First-principles data

HgTi2Zr in P42/mmc, wavelength: 633, thickness: 10 | PBEsol | yellowness b*: 4 | chroma C*: 4 | share of sunlight that a flat surface absorbs: 34 % | transmittance of daylight through a film 10 nm thick: 23 % | width of the hyperbolic range of photon energy: 0.00 eV | contrast of the reflectance between polarisations at 633 nm: 0 points
AgCdMg in I4mm, wavelength: 350, thickness: 10 | PBEsol | yellowness b*: -5 | chroma C*: 5 | share of sunlight that a flat surface absorbs: 24 % | transmittance of daylight through a film 10 nm thick: 16 % | width of the hyperbolic range of photon energy: 0.00 eV | contrast of the reflectance between polarisations at 350 nm: 0 points
C8Cd3Si8 in P3m1, wavelength: 633, thickness: 10 | r²SCAN | yellowness b*: 42 | chroma C*: 43 | share of sunlight that a flat surface absorbs: 46 % | transmittance of daylight through a film 10 nm thick: 59 % | width of the hyperbolic range of photon energy: 0.35 eV | contrast of the reflectance between polarisations at 633 nm: 15 points
I2Pm2Tl in R-3m, wavelength: 530, thickness: 10 | r²SCAN | yellowness b*: 12 | chroma C*: 12 | share of sunlight that a flat surface absorbs: 63 % | transmittance of daylight through a film 10 nm thick: 56 % | width of the hyperbolic range of photon energy: 0.14 eV | contrast of the reflectance between polarisations at 530 nm: 35 points
CaIn2Te in P4/mmm, wavelength: 633, thickness: 10 | PBEsol | yellowness b*: 6 | chroma C*: 6 | share of sunlight that a flat surface absorbs: 34 % | transmittance of daylight through a film 10 nm thick: 27 % | width of the hyperbolic range of photon energy: 1.27 eV | contrast of the reflectance between polarisations at 633 nm: 14 points
Ag2Ca4Pt2Zr in I4/mmm, wavelength: 633, thickness: 10 | PBEsol | yellowness b*: 10 | chroma C*: 11 | share of sunlight that a flat surface absorbs: 36 % | transmittance of daylight through a film 10 nm thick: 47 % | width of the hyperbolic range of photon energy: 0.00 eV | contrast of the reflectance between polarisations at 633 nm: 11 points
Te4TiZr4 in I4/m, wavelength: 633, thickness: 10 | r²SCAN | yellowness b*: 6 | chroma C*: 7 | share of sunlight that a flat surface absorbs: 49 % | transmittance of daylight through a film 10 nm thick: 38 % | width of the hyperbolic range of photon energy: 0.00 eV | contrast of the reflectance between polarisations at 633 nm: 9 points
IrO4Rh in P21/c, wavelength: 633, thickness: 200 | PBEsol | yellowness b*: -9 | chroma C*: 9 | share of sunlight that a flat surface absorbs: 61 % | transmittance of daylight through a film 200 nm thick: 1 % | width of the hyperbolic range of photon energy: 0.00 eV | contrast of the reflectance between polarisations at 633 nm: 6 points
IrLu2Pd in Fm-3m, wavelength: 633, thickness: 10 | PBEsol | yellowness b*: 16 | chroma C*: 16 | share of sunlight that a flat surface absorbs: 40 % | transmittance of daylight through a film 10 nm thick: 37 % | width of the hyperbolic range of photon energy: 0.00 eV | contrast of the reflectance between polarisations at 633 nm: 0 points
IRb6Se in Amm2, wavelength: 633, thickness: 10 | r²SCAN | yellowness b*: 8 | chroma C*: 13 | share of sunlight that a flat surface absorbs: 67 % | transmittance of daylight through a film 10 nm thick: 92 % | width of the hyperbolic range of photon energy: 0.11 eV | contrast of the reflectance between polarisations at 633 nm: 13 points
Mg8Mo5Pd7 in P4/mmm, wavelength: 633, thickness: 10 | PBEsol | yellowness b*: 8 | chroma C*: 8 | share of sunlight that a flat surface absorbs: 32 % | transmittance of daylight through a film 10 nm thick: 27 % | width of the hyperbolic range of photon energy: 0.00 eV | contrast of the reflectance between polarisations at 633 nm: 11 points
Al3BaGa in I4mm, wavelength: 250, thickness: 10 | PBEsol | yellowness b*: 0.00 | chroma C*: 1 | share of sunlight that a flat surface absorbs: 37 % | transmittance of daylight through a film 10 nm thick: 13 % | width of the hyperbolic range of photon energy: 0.00 eV | contrast of the reflectance between polarisations at 250 nm: 2 points
KPt2 in Pmma, wavelength: 633, thickness: 10 | PBEsol | yellowness b*: 4 | chroma C*: 4 | share of sunlight that a flat surface absorbs: 39 % | transmittance of daylight through a film 10 nm thick: 53 % | width of the hyperbolic range of photon energy: 3.23 eV | contrast of the reflectance between polarisations at 633 nm: 62 points
Ru2Sn2Sr in I4/mmm, wavelength: 633, thickness: 10 | PBEsol | yellowness b*: 1 | chroma C*: 1 | share of sunlight that a flat surface absorbs: 50 % | transmittance of daylight through a film 10 nm thick: 29 % | width of the hyperbolic range of photon energy: 0.00 eV | contrast of the reflectance between polarisations at 633 nm: 14 points
ZrSi2 in Cmcm, wavelength: 633, thickness: 10 | PBEsol | yellowness b*: 1 | chroma C*: 1 | share of sunlight that a flat surface absorbs: 45 % | transmittance of daylight through a film 10 nm thick: 16 % | width of the hyperbolic range of photon energy: 0.00 eV | contrast of the reflectance between polarisations at 633 nm: 3 points
KMo6S8 in R-3, wavelength: 555, thickness: 200 | r²SCAN | yellowness b*: 2 | chroma C*: 3 | share of sunlight that a flat surface absorbs: 65 % | transmittance of daylight through a film 200 nm thick: 1 % | width of the hyperbolic range of photon energy: 0.00 eV | contrast of the reflectance between polarisations at 555 nm: 0 points
Hf2In3CCl2 in P-3m1, wavelength: 633, thickness: 10 | r²SCAN+rVV10 | yellowness b*: 3 | chroma C*: 3 | share of sunlight that a flat surface absorbs: 27 % | transmittance of daylight through a film 10 nm thick: 45 % | width of the hyperbolic range of photon energy: 1.46 eV | contrast of the reflectance between polarisations at 633 nm: 52 points
ReSb2Zr6 in P-62m, wavelength: 633, thickness: 10 | PBEsol | yellowness b*: 2 | chroma C*: 2 | share of sunlight that a flat surface absorbs: 42 % | transmittance of daylight through a film 10 nm thick: 22 % | width of the hyperbolic range of photon energy: 0.00 eV | contrast of the reflectance between polarisations at 633 nm: 2 points
B6CrV2 in P6/mmm, wavelength: 633, thickness: 10 | PBEsol | yellowness b*: 5 | chroma C*: 7 | share of sunlight that a flat surface absorbs: 37 % | transmittance of daylight through a film 10 nm thick: 29 % | width of the hyperbolic range of photon energy: 0.00 eV | contrast of the reflectance between polarisations at 633 nm: 12 points
GeSY in P4/nmm, wavelength: 633, thickness: 10 | r²SCAN | yellowness b*: 21 | chroma C*: 21 | share of sunlight that a flat surface absorbs: 46 % | transmittance of daylight through a film 10 nm thick: 67 % | width of the hyperbolic range of photon energy: 0.85 eV | contrast of the reflectance between polarisations at 633 nm: 43 points
KTe3 in Cmcm, wavelength: 633, thickness: 10 | PBE | yellowness b*: 0.00 | chroma C*: 0.00 | share of sunlight that a flat surface absorbs: 31 % | transmittance of daylight through a film 10 nm thick: 77 % | width of the hyperbolic range of photon energy: 3.29 eV | contrast of the reflectance between polarisations at 633 nm: 84 points
BaN2 in P3121, wavelength: 633, thickness: 10 | r²SCAN | yellowness b*: 35 | chroma C*: 36 | share of sunlight that a flat surface absorbs: 35 % | transmittance of daylight through a film 10 nm thick: 94 % | width of the hyperbolic range of photon energy: 1.12 eV | contrast of the reflectance between polarisations at 633 nm: 79 points
Cu3Ga2NiSr2 in R3m, wavelength: 633, thickness: 10 | r²SCAN+rVV10 | yellowness b*: 8 | chroma C*: 9 | share of sunlight that a flat surface absorbs: 35 % | transmittance of daylight through a film 10 nm thick: 47 % | width of the hyperbolic range of photon energy: 0.17 eV | contrast of the reflectance between polarisations at 633 nm: 33 points
AlC2Sc2Zr in P63/mmc, wavelength: 633, thickness: 10 | PBEsol | yellowness b*: 2 | chroma C*: 4 | share of sunlight that a flat surface absorbs: 45 % | transmittance of daylight through a film 10 nm thick: 37 % | width of the hyperbolic range of photon energy: 0.00 eV | contrast of the reflectance between polarisations at 633 nm: 0 points